crystal & symmetry & theory & density of states within about 0.4 eV of the Fermi level [states/eV per atom] \\
\hline
Sn₄AuPd & P4/mmm & HISS+SOC & 0.331 \\